DFT results

crystal & system & theory & lattice parameter a [Å] & lattice parameter c [Å] & ρ$_{calc}$ [g/cm3] & mean nearest-neighbour (NN) spacing [Å] & shortest Si–neighbor distance in the first coordination shell [Å] & d$_{max}$ from Si to its first coordination shell [Å] & observed \\
\hline
24R-carborundum & -0.75% uniaxial deformation along [0001] & DFT-LDA & 3.070 & 59.73 & 3.278 & 1.872 & 1.871 & 1.878 & unstrained SiC (27R, R3m): a = 3.079, c = 67.996 Å (hexagonal axes); unstrained SiC (phase not stated): density 3.17 g/cm³ (293 K) \\